InGaZnO4 (amorphous, low density, 5.24 g/cm³), metal atom (of those within 4 Å) whose 1s level changes most at an O vacancy (charge +2) / LAK on r2SCAN geometries (remark: such values missed their lab check, which had only other elements; a learned potential made the glass; some sites aren't minima in HSE06; some sites include a lasting rearrangement of the glass) / ¹¹⁵In NMR quadrupolar coupling magnitude abs(C_Q), averaged over 5 In sites 383 MHz / smallest absolute ¹¹⁵In quadrupole coupling constant C_Q among 5 sites where the atom is In 280 MHz / ¹¹⁵In nuclear quadrupole coupling constant C_Q (absolute value, maximum over 5 indium sites) 650 MHz / 1σ width of the distribution of indium-115 quadrupolar coupling (C_Q) magnitudes over 5 In sites 153 MHz